We ran r2SCAN on the 193Ir Mössbauer spectrum of ZnIr<sub>2</sub>RhMg<sub>2</sub>Y<sub>3</sub> [Amm2] and found that its ΔE<sub>Q</sub>(Ir) is 2.47 mm/s, its Ir-site V<sub>zz</sub> is 15.4 ×10²¹ V/m² and its η<sub>Q</sub>(Ir) is 0.47.
We ran r2SCAN with spin–orbit coupling on HfFeB3 [Cmcm] and found that its orbital moment μ<sub>L</sub> of Fe for spins parallel to [1 −0.09 0] is 0.083 Bohr magnetons.
When Pu<sub>2</sub>PaCs<sub>3</sub>S<sub>6</sub> [C2/m] is calculated with HSE06, the calculated E<sub>gap</sub> is 0.29 eV.
We ran r2SCAN with spin–orbit coupling on FeTi<sub>6</sub>S<sub>2</sub> [P-62m] and found that its magnetocrystalline anisotropy energy per unit volume is 0.056 MJ/m³ and its magnetocrystalline anisotropy (MCA) is 0.045 meV per magnetic atom.
When AlFeTa<sub>4</sub> [P4/mcc] is calculated with r2SCAN with spin–orbit coupling, the magnetocrystalline anisotropy energy per unit volume is -3.29 MJ/m³ and the magnetocrystalline anisotropy (MCA) is -2.0 meV per magnetic atom.
When Co<sub>3</sub>YB<sub>2</sub> [P6/mmm] is calculated with r2SCAN with spin–orbit coupling, the magnetocrystalline anisotropy energy per unit volume is 0.14 MJ/m³ and the magnetocrystalline anisotropy (MCA) is 0.019 meV per magnetic atom.
We ran r2SCAN on o-diphosphorus pentoxide (T = 600 K) and found that its percent 4-phonon contribution to τ⁻¹ of heat-carrying phonons is 12 and its percentage contribution of tunneling to thermal conductivity is 21.
When Sn<sub>3</sub>IrLa<sub>3</sub> [C2/m] is calculated with r2SCAN, the Ir-site V<sub>zz</sub> is 14.8 ×10²¹ V/m², the η<sub>Q</sub>(Ir) is 0.14, the Ir NQCC (absolute value) is 292 MHz and the highest NQR transition frequency for Ir is 146 MHz.
We ran r2SCAN with spin–orbit coupling on Fe2IrPt6 [Fmmm] and found that its magnetocrystalline anisotropy energy per unit volume is 3.53 MJ/m³ and its magnetocrystalline anisotropy (MCA) is 1.4 meV per magnetic atom.
We ran r2SCAN on IrPtBa<sub>2</sub>N<sub>2</sub> [Pmmm] and found that its Ir-site V<sub>zz</sub> is -55.3 ×10²¹ V/m² and its η<sub>Q</sub>(Ir) is 0.08.
When BaAuTe2 [I-42d] is calculated with r2SCAN+rVV10, the Au NQCC (absolute value) is 186 MHz and the highest NQR transition frequency for Au is 93.1 MHz.
When CoNi [Pnma] is calculated with r2SCAN with spin–orbit coupling, the magnetocrystalline anisotropy energy per unit volume is 0.19 MJ/m³, the magnetocrystalline anisotropy (MCA) is 0.013 meV per magnetic atom, the μ₀H_K is 0.35 T, the magnetic hardness parameter κ is 0.35 and the theoretical maximum energy product is 293 kJ/m³. In experiments on Co0.5Ni0.5 (alloy, Fm-3m), the magnetic anisotropy constant is -0.0108 MJ/m³ (293 K, K1; composition in %).
When Pu<sub>2</sub>UTl<sub>2</sub>Se<sub>6</sub> [C2/m] is calculated with r2SCAN+rVV10, the avg. Bader vol. (Tl) is 32.5 Å^3, the avg. Bader vol. (U) is 21.0 Å^3, the avg. Bader vol. (Pu) is 21.7 Å^3 and the avg. Bader vol. (Se) is 35.6 Å^3.
When LuPu2O6 [Immm] is calculated with HSE06, the calculated E<sub>gap</sub> is 0.82 eV.
We ran r2SCAN on Hg<sub>3</sub>Tb [P6<sub>3</sub>/mmc] and found that its Hg-site V<sub>zz</sub> is -13.8 ×10²¹ V/m², its η<sub>Q</sub>(Hg) is 0.92, its Hg NQCC (absolute value) is 129 MHz and its highest NQR transition frequency for Hg is 73.2 MHz.
We ran r2SCAN with spin–orbit coupling on mobile holes (h⁺) in GaCaBaF<sub>7</sub> [P2/c] (remark: The holes are so heavy that they may hop rather than move in bands, which the calculation assumes) and found that its maximum S²σ/τ at 300 K is 1.5 ×10¹⁰ W/(m K² s), its maximum S²σ/τ at 600 K is 1.2 ×10¹⁰ W/(m K² s) and its maximum S²σ/τ at 900 K is 1.8 ×10¹⁰ W/(m K² s).